ωB97X-D3(BJ) gives gaseous C2F6⁻ (doublet, much stretched, anion of: hexafluoroethane) (remark: the ion is at best metastable) a lowest spin population on an individual carbon atom from Hirshfeld analysis of 0.07 and a maximum Hirshfeld spin population on a single C atom of 0.51.

ωB97X-D3(BJ) gives gaseous C5F12⁺ (doublet, cation of: perfluoropentane) a lowest spin population on an individual carbon atom from Hirshfeld analysis of 0.05 and a maximum Hirshfeld spin population on a single C atom of 0.15.

ωB97X-D3(BJ) predicts that gaseous C4F10⁺ (doublet, cation of: decafluorobutane) has a lowest spin population on an individual carbon atom from Hirshfeld analysis of 0.04 and a maximum Hirshfeld spin population on a single C atom of 0.23.